Computed values

Crystal & Symmetry & Case & Method & Remark & Result \\
\hline
orthorhombic Ca2LaPt2PdGa3 & Amm2, No. 38 & pressurized to 9 GPa & SG4 & - & density of states N(E) averaged over approximately EF ± 0.2 eV 0.539 states/eV per atom \\
orthorhombic tungsten molybdenum oxide (WMoO5) & Pmma, No. 51 & - & PBEsol & without LO-TO splitting & highest optical phonon frequency at Γ 764 cm-1 \\
triclinic C4H6Cl10Si4 & P-1, No. 2 & pressurized to 4 GPa & LDA & - & electron effective mass m* 1.39 m_e \\
rhombohedral Al (aluminum) & R-3m, No. 166 & - & LDA & - & density of states N(E) averaged over approximately EF ± 0.2 eV 0.405 states/eV per atom; average electron speed at the Fermi level 12.63 10⁵ m/s \\
trigonal Ga4Al2As3Sb3 & P3m1, No. 156 & - & N12-SX & - & calculated Eg 0.41 eV \\
rhombohedral Ga6AlAs6Sb & R3m, No. 160 & - & PBEsol+D3 & doubtful: it includes the strain energy of another functional's geometry & E_f -0.30 eV per atom \\
cubic VMnFeGa intermetallic & F-43m, No. 216 & +2.4% strain applied along the [111] axis & PBEsol & - & length of lattice vector a 5.710 angstrom; ρ_calc 8.263 g cm⁻³; ⟨dNN⟩ 2.454 angstrom; shortest bond length from Mn to its first coordination sphere 2.452 angstrom; distance from Mn to its farthest first-shell neighbor 2.532 angstrom; mean lateral strain ε_lat -0.582 % \\
InGa4N4Sb & Cm & - & SevenNet-l3i5 (machine-learned potential) & - & lowest ω_opt(Γ) (< 0 if imaginary) 58.38 cm-1 \\
orthorhombic In4NAs3 & Pmm2, No. 25 & with the lattice vectors of In4NP3 & PBEsol & - & reflectance R at λ = 589 nm 34.65 %; index of refraction at 589 nm 3.532; extinction coefficient κ (λ = 589 nm) 1.039; index of refraction at 193 nm 1.396; extinction coefficient κ (λ = 193 nm) 2.455 \\
C8H8I4 & P21/c & +3% uniaxial strain along [010], other dimensions held & rVV10 & - & direction-averaged hole mass mh (harmonic mean) 1.374 m_e; energy difference ΔE with respect to the unstrained lattice 0.845 meV per atom; uniaxial normal stress (compression negative) 0.582 GPa \\
SrLa2Cu3Ag3 & P-62m & -0.8% uniaxial strain along [11-20] & PET-MAD-S 1.6 (machine-learned potential) & - & atomic volume 23.1 A^3/atom \\
rhombohedral lead mercury zinc telluride (PbHg2ZnTe4) & R3m, No. 160 & - & r²SCAN & - & direction-averaged hole mass mh (harmonic mean) 0.218 m_e \\
tetragonal TaNb6 intermetallic & I4/mmm, No. 139 & +2.4% (001) biaxial strain & SG4 & - & density of states N(E) averaged over approximately EF ± 0.2 eV 1.565 states/eV per atom \\
InB7P6As2 & P3m1 & +1.6% biaxial strain in the (0001) plane, other dimensions held & PBEsol+D3(BJ) & - & density of states N(E) averaged over approximately EF ± 0.4 eV 0.120 states/eV per atom \\
orthorhombic K2SiAsP & Ima2, No. 46 & - & HSE06 & - & calculated Eg 1.84 eV \\
WMnFeGa & F-43m & - & LDA & - & density of states N(E) averaged over approximately EF ± 0.4 eV 0.478 states/eV per atom \\
orthorhombic Ca2PtAu intermetallic & Amm2, No. 38 & under uniaxial strain of +2.4% in the [100] direction, other dimensions fixed & r²SCAN & without LO-TO splitting & highest optical phonon frequency at Γ 202 cm-1 \\
triclinic magnesium bismuth oxide (MgBi4O8) & P-1, No. 2 & - & WC & - & direction-averaged hole mass mh (harmonic mean) 1.255 m_e \\
tetragonal SnGe3Pb6 & I-4m2, No. 119 & +3% (001) biaxial strain & r²SCAN & - & atomic volume 36.0 A^3/atom \\
tetragonal FeCo2Ga4 intermetallic & I4/mmm, No. 139 & +2.4% (001) biaxial strain & r²SCAN & doubtful & magnetic moment 0.02 μ_B/atom \\
tetragonal MoPd8 intermetallic & I4/mmm, No. 139 & -1.5% (001) biaxial strain & r2SCAN-L & doubtful: the average over energy may be far from the value at the Fermi level itself, and can even change the other way & density of states N(E) averaged over approximately EF ± 0.2 eV 0.837 states/eV per atom \\
orthorhombic Cd2YPt intermetallic & Cmcm, No. 63 & - & PBEsol & - & atomic volume 21.1 A^3/atom \\
monoclinic Mg3SnSi2O8 & C2/m, No. 12 & +2% (100) biaxial strain & r²SCAN & - & electron effective mass m* 2.51 m_e \\
trigonal niobium tungsten molybdenum telluride (NbWMoTe6) & P3m1, No. 156 & - & vdW-DF3-opt1 & - & density of states N(E) averaged over approximately EF ± 0.2 eV 0.378 states/eV per atom \\
triclinic Pt7Ni4 intermetallic & P-1, No. 2 & - & PET-OMat-S (machine-learned potential) & without LO-TO splitting & highest optical phonon frequency at Γ 209 cm-1 \\
VTiTaO6 & P42nm & - & PET-OMat-S (machine-learned potential) & - & Hill-averaged shear modulus GH 76.54 GPa; modulus of elasticity (Hill average) 204.7 GPa; elastic stiffness coefficient c11 266.1 GPa; elastic stiffness coefficient c12 184.2 GPa; elastic stiffness coefficient c13 148.4 GPa; elastic stiffness coefficient c33 406.9 GPa \\
CrZnO2 & R-3m & - & r²SCAN & - & density of states N(E) averaged over approximately EF ± 0.2 eV 0.352 states/eV per atom; average electron speed at the Fermi level 3.176 10⁵ m/s; electron spin polarization in an energy window around EF 50.65 %; largest local spin magnetic moment μ_spin 2.793 μ_B \\
tetragonal NaBaAgSnS4 & I-4, No. 82 & - & PBEsol & - & electron effective mass m* 0.29 m_e \\
rhombohedral Y2Sb2Te3 & R-3m, No. 166 & - & rVV10 & - & lowest ω_opt(Γ) (< 0 if imaginary) 17.46 cm-1 \\
rhombohedral Ga2Al5P4Bi3 & R3m, No. 160 & - & HSE06 & - & calculated Eg 0.00 eV \\
tetragonal Ta4AlSn intermetallic & I422, No. 97 & - & r²SCAN & - & length of lattice vector a 6.424 angstrom; unit-cell edge length c 5.298 angstrom; ρ_calc 13.21 g cm⁻³; ⟨dNN⟩ 2.731 angstrom \\
cubic HfFe4Zr intermetallic & F-43m, No. 216 & +2% strain applied along the [001] axis & HSE06 & - & density of states N(E) averaged over approximately EF ± 0.2 eV 0.371 states/eV per atom; electron spin polarization in an energy window around EF 22.05 %; largest local spin magnetic moment μ_spin 2.773 μ_B \\